DFT results

Q: What does a mean-field microkinetic model on optB88-vdW//rev-vdW-DF2 (worse than guessing on published processes) give for the CpMo(CO)2(allyl)/O$_3$ thermal ALD process for Mo on Mo(321) (doses: 10 Pa for 2 s then 100 Pa for 10 s, with 5 s purges) (remark: this model missed its lab check; every site acts as a step edge in the model; the precursor already loosens a ligand as it lands; the model has no sink for the precursor's carbon, so any that stays limits growth; saturation is unsure, as dense layers rebuild the surface; self-limited growth, with solid MoO2 favoured)?
A: The net number of Mo atoms deposited per unit area per cycle at 200 °C is 3.6 atoms/nm².